individual Au atom on a free-standing 1H-WSe2 membrane with a hole of one W atom and the six Se atoms bonded to it by r2SCAN+rVV10 (remark: not checked against measurements; the empty opening is metastable; the atom falls into the opening, which then holds it; leaving the opening costs more) → trans-sheet penetration energy barrier measured from the as-landed position 0.00 eV
single Al atom on suspended 1H-MoS2 monolayer with a nearest opposite-face pair of S vacancies at 4% biaxial tension by RPBE on r2SCAN+rVV10 geometries (remark: not checked against measurements) → trans-sheet penetration energy barrier measured from the as-landed position 1.80 eV
one W atom on free-standing pristine monolayer 1T-PtSe2 by r2SCAN+rVV10 (remark: not checked against measurements) → trans-sheet penetration energy barrier measured from the as-landed position 0.92 eV, barrier to cross the sheet from its most stable binding site 1.06 eV
one antimony atom on an unsupported 1T-TiS2 monolayer with two sulfur vacancies, one on each side, at the closest possible distance by HSE06+rVV10 on r2SCAN+rVV10 geometries (remark: not checked against measurements; the empty opening is metastable) → trans-sheet penetration energy barrier measured from the as-landed position 1.09 eV
single Ta atom on freestanding 1H-MoTe2 monolayer with an Te divacancy formed by removing the top and bottom Te atoms of one column by RPBE on r2SCAN+rVV10 geometries (remark: not checked against measurements; leaving the opening costs more) → trans-sheet penetration energy barrier measured from the as-landed position 0.95 eV
single Sb atom on suspended single-layer 1T-PtSe2 with one V_Se in the top face by rev-vdW-DF2 on r2SCAN+rVV10 geometries (remark: not checked against measurements; may not be converged) → permeation barrier through the sheet from the upper side, relative to the adsorption site where the atom lands 3.02 eV, through-layer migration barrier for an atom landing on the lower face, relative to its landing site 1.09 eV
one indium atom on an unsupported 1H-MoS2 monolayer with two neighbouring sulfur vacancies on the upper side by RPBE on r2SCAN+rVV10 geometries (remark: not checked against measurements) → permeation barrier through the sheet from the upper side, relative to the adsorption site where the atom lands 5.24 eV, through-layer migration barrier for an atom landing on the lower face, relative to its landing site 5.01 eV
isolated Sb atom on suspended pristine single-layer h-BN by rev-vdW-DF2 on r2SCAN+rVV10 geometries (remark: not checked against measurements; assumes that the spin changes freely) → trans-sheet penetration energy barrier measured from the as-landed position 9.30 eV
single Mn atom on free-standing graphene with a mono-H-terminated divacancy (4 rim atoms, one H each) by HSE06+rVV10 on r2SCAN+rVV10 geometries (remark: not checked against measurements; a trap on the path costs more to leave; assumes that the spin changes freely) → trans-sheet penetration energy barrier measured from the as-landed position 0.85 eV
Rh adatom on free-standing DV-graphene with 4 rim C atoms exchanged for O by RPBE on r2SCAN+rVV10 geometries (remark: not checked against measurements) → trans-sheet penetration energy barrier measured from the as-landed position 1.50 eV, barrier to cross the sheet from its most stable binding site 1.15 eV
one Au atom on free-standing graphene with a divacancy by rev-vdW-DF2 on r2SCAN+rVV10 geometries (remark: not checked against measurements; leaving the opening costs more) → trans-sheet penetration energy barrier measured from the as-landed position 0.00 eV
one Au atom on free-standing monolayer h-BN with a six-atom hole (one ring) whose 6 rim atoms each carry one H by rev-vdW-DF2 on r2SCAN+rVV10 geometries (remark: not checked against measurements) → trans-sheet penetration energy barrier measured from the as-landed position 0.66 eV
one Sb atom on free-standing monolayer 1H-TaS2 with two S vacancies, one in each face and as close as they can be by RPBE on rev-vdW-DF2 geometries (remark: not checked against measurements) → trans-sheet penetration energy barrier measured from the as-landed position 1.38 eV
single Y atom on free-standing monolayer 1H-TaS2 with a single Ta vacancy by RPBE on rev-vdW-DF2 geometries (remark: not checked against measurements; a trap on the path costs more to leave; leaving the opening costs more) → trans-sheet penetration energy barrier measured from the as-landed position 0.10 eV
single Ir adatom on suspended monolayer 1H (trigonal prismatic) MoS2 with one Mo site occupied by Nb by r2SCAN+rVV10 (remark: not checked against measurements; assumes that the spin changes freely) → trans-sheet penetration energy barrier measured from the as-landed position 3.15 eV
single Zn atom on suspended single-layer 1T-HfS2 with one V_S in the top face by r2SCAN+rVV10 (remark: not checked against measurements) → permeation barrier through the sheet from the upper side, relative to the adsorption site where the atom lands 1.79 eV, through-layer migration barrier for an atom landing on the lower face, relative to its landing site 0.80 eV